DFT results

ordered Cd$_{0.5}$Zn$_{0.5}$Cl$_{2}$ (I$\bar{4}$) by PBEsol → lowest zone-centre optic mode frequency (negative when imaginary) 50.32 cm⁻¹